Computed values

Calculations on boron-doped silicon (9×10¹⁴ cm⁻³) at a strain of +0.36% with VASP (PBEsol) (remark: the next with an even envelope) yield a separation from the next energy level of 24.2 meV.